formula; case; method; remark; activation energy of the defect's diffusivity (charge +1, 100 to 400 °C) [eV]; log10 of the diffusivity's Arrhenius prefactor in cm²/s (charge +1, 100 to 400 °C)
interstitial H in amorphous InGaZnO4 of low density (4.75 g/cm³); 168-atom sample no. 8; HSE06 (relaxed in HSE06) + transition-state theory with r2SCAN prefactors; "a learned potential made the glass; the activation energy is too high, to judge by measurements"; 1.80; -2.1